Simulation summary

Calculations on a gold substitutional on silicon in beta-Si3N4 (P63/m, #176) (charge -2, spin 1/2, about C1 symmetry) with r²SCAN on HSE06 geometries yield a total spin population on the Au atoms of 0.45 electrons, a total spin population on the N atoms of 0.51 electrons and a total spin population on the Si atoms of 0.04 electrons. With DD-PBE0 on HSE06 geometries, we obtain for a gold interstitial in monoclinic HfO2 (P21/c, #14) (charge 0, spin 1/2, about C1 symmetry) (remark: this charge is never the stable one) a total spin population on the Au atoms of 0.29 electrons, a total spin population on the Hf atoms of 0.17 electrons and a total spin population on the O atoms of 0.54 electrons. With hybrid DFT (HSE06), we obtain for the complex formed by substitutional gold and a fluorine interstitial in diamond cubic Si (charge -1, spin 1/2, about Cs symmetry) (remark: sensitive to the k-mesh) a total spin population on the Au atoms of 0.17 electrons, a total spin population on the F atoms of 0.01 electrons and a total spin population on the Si atoms of 0.82 electrons. With r²SCAN on HSE06 geometries, we obtain for a gold substitutional on gallium in ZnGaInO4 (P2/m, #10) (Ga and Zn ordered in rows, charge +1, spin 1/2, about Cs symmetry) a total spin population on the Au atoms of 0.25 electrons, a total spin population on the Ga atoms of -0.01 electrons, a total spin population on the In atoms of 0.00 electrons, a total spin population on the O atoms of 0.71 electrons and a total spin population on the Zn atoms of 0.05 electrons. With DD-PBE0 on HSE06 geometries, we obtain for a gold substitutional on zinc in wurtzite ZnO (charge +2, spin 1/2, about Cs symmetry) a total spin population on the Au atoms of 0.21 electrons, a total spin population on the O atoms of 0.76 electrons and a total spin population on the Zn atoms of 0.03 electrons. Calculations on a gold substitutional on silicon in alpha-quartz SiO2 (charge 0, spin 1/2, about C1 symmetry) with PBEsol on HSE06 geometries yield a total spin population on the Au atoms of 0.26 electrons, a total spin population on the O atoms of 0.74 electrons and a total spin population on the Si atoms of 0.00 electrons.